{"compound": "amorphous SiO2 with 4.1 OH per nm²", "system": "HfCl4 adsorbed on a full inhibitor layer of 2,2,6,6-tetramethyl-3,5-heptanedione (enol) (bound by Hthd + OH* → C11H19O2* + H2O; 1.4 per nm²), 1.45 nm² cell, gas at 10 Pa", "method": "transition-state theory on rev-vdW-DF2//r²SCAN+rVV10", "remark": "not checked against measurements; one patch of a glass that a learned potential made; the reference layer relaxed to a lower form; the slab has a lower form; with estimated vibrations", "log₁₀ of the equilibrium fractional surface coverage of the undissociated molecule at 250 °C, reactions excluded": -6.3}